First-principles data

Task: estimate the transition-state theory on rev-vdW-DF2//r²SCAN+rVV10 result for the reaction [C2H2N3]* + MoO2Cl2 → Cl* + [C2H2N3]MoO2Cl at a full inhibitor layer of 1,2,4-triazole (bound by triazole + OH* → C2H2N3* + H2O; 3.4 per nm²) on amorphous SiO₂ with 4.1 OH/nm² (1.45 nm² cell, gas at 10 Pa) (remark: not checked against measurements; from a constrained structure, not a true saddle; one patch of a glass that a learned potential made; the slab has a lower form; with estimated vibrations).
Answer: Arrhenius E_a of the reaction from the adsorbed state at 400 °C 1.76 eV, log10 of the rate constant from the adsorbed state in s⁻¹ at 400 °C 0.0, log10 k_r (reverse reaction, k_r in s⁻¹) at 400 °C 5.8 and log10 of the probability of reaction per gas-surface collision at 400 °C -11.2

Q: What does transition-state theory on r²SCAN+rVV10 give for the reaction C4H12NSi* + H2 → C4H13NSi + H* at a full inhibitor layer of bis(dimethylamino)dimethylsilane (bound by SiMe2(NMe2)2 + H* → SiC4H12N* + C2H7N; 2.0 per nm²) on β-Si3N4(0001) with 6.0 OH and 6.0 NH per nm² (1.50 nm² cell, gas at 10 Pa) (remark: this method missed its lab check on layers' densities and losses; the slab has a lower form)?
A: The Arrhenius E_a of the reaction from the adsorbed state at 250 °C is 2.55 eV, the log10 of the first-order pre-exponential factor for reaction of the adsorbed species in s⁻¹ at 250 °C is 8.8, the log10 of the rate constant from the adsorbed state in s⁻¹ at 250 °C is -15.7, the log10 k_r (reverse reaction, k_r in s⁻¹) at 250 °C is -1.3, the E_A (Arrhenius) for volatile product desorption at 250 °C is 0.43 eV and the log₁₀ of the Arrhenius prefactor for desorption of the gaseous reaction product, in s⁻¹, at 250 °C is 16.7.